DFT results

| Compound | Symmetry | Theory | Result |
|---|---|---|---|
| LiGaSe2 | I-42d | r2SCAN+D4 | lowest zone-center optical phonon frequency (negative if imaginary) 75.42 1/cm; mean high-frequency relative permittivity 5.351; mean long-wavelength refractive index 2.313; birefringence n$_∥$ − n$_⊥$ relative to the optic axis 0.082 |
| rhombohedral Al$_2$GaLuO$_6$ | R3m, #160 | RS-DDH | calculated direct gap E$_g$,dir 5.606 eV |
| orthorhombic Pt$_3$Ta | Fmmm, #69 | HSE06 | calculated E$_g$ 0.00 eV |
| Mg5SSe4 | R3m | r²SCAN | lowest zone-center optical phonon frequency (negative if imaginary) 38.27 1/cm |